isolated neutral Tc–Ir diatomic system, best candidate found for the electronic ground state by scalar-relativistic r2SCAN -> energy difference ΔE between the second-lowest and lowest electronic configurations found at a separation of 0.35 Å 0.65 eV, energy difference ΔE between the second-lowest and lowest electronic configurations found at a separation of 0.4 Å 0.41 eV, energy difference ΔE between the second-lowest and lowest electronic configurations found at a separation of 0.45 Å 0.10 eV, energy difference ΔE between the second-lowest and lowest electronic configurations found at a separation of 0.5 Å 0.60 eV, energy difference ΔE between the second-lowest and lowest electronic configurations found at a separation of 0.6 Å 0.07 eV, energy difference ΔE between the second-lowest and lowest electronic configurations found at a separation of 0.7 Å 0.31 eV
isolated neutral N–Ta diatomic system, best candidate found for the electronic ground state by scalar-relativistic r2SCAN -> energy difference ΔE between the second-lowest and lowest electronic configurations found at a separation of 1 Å 0.56 eV, energy difference ΔE between the second-lowest and lowest electronic configurations found at a separation of 1.2 Å 0.09 eV, energy difference ΔE between the second-lowest and lowest electronic configurations found at a separation of 1.3 Å 0.04 eV, energy difference ΔE between the second-lowest and lowest electronic configurations found at a separation of 1.4 Å 0.11 eV, energy difference ΔE between the second-lowest and lowest electronic configurations found at a separation of 1.5 Å 0.14 eV
an isolated pair of neutral Ge and Tl atoms, lowest electronic state found by scalar-relativistic r2SCAN -> energy difference ΔE between the second-lowest and lowest electronic configurations found at a separation of 0.35 Å 0.61 eV, energy difference ΔE between the second-lowest and lowest electronic configurations found at a separation of 0.45 Å 0.25 eV, energy difference ΔE between the second-lowest and lowest electronic configurations found at a separation of 0.5 Å 0.55 eV, energy difference ΔE between the second-lowest and lowest electronic configurations found at a separation of 1 Å 0.17 eV, energy difference ΔE between the second-lowest and lowest electronic configurations found at a separation of 1.8 Å 0.66 eV, energy difference ΔE between the second-lowest and lowest electronic configurations found at a separation of 2 Å 0.02 eV
isolated neutral Mn–Nb diatomic system, best candidate found for the electronic ground state by scalar-relativistic r2SCAN -> energy difference ΔE between the second-lowest and lowest electronic configurations found at a separation of 1.2 Å 0.76 eV, energy difference ΔE between the second-lowest and lowest electronic configurations found at a separation of 1.3 Å 0.74 eV, energy difference ΔE between the second-lowest and lowest electronic configurations found at a separation of 1.4 Å 0.79 eV, energy difference ΔE between the second-lowest and lowest electronic configurations found at a separation of 1.5 Å 0.90 eV
an isolated pair of neutral S and Ga atoms, lowest electronic state found by scalar-relativistic r2SCAN -> energy difference ΔE between the second-lowest and lowest electronic configurations found at a separation of 0.3 Å 0.48 eV, energy difference ΔE between the second-lowest and lowest electronic configurations found at a separation of 0.35 Å 0.17 eV, energy difference ΔE between the second-lowest and lowest electronic configurations found at a separation of 0.45 Å 0.43 eV, energy difference ΔE between the second-lowest and lowest electronic configurations found at a separation of 0.6 Å 0.34 eV, energy difference ΔE between the second-lowest and lowest electronic configurations found at a separation of 2 Å 0.99 eV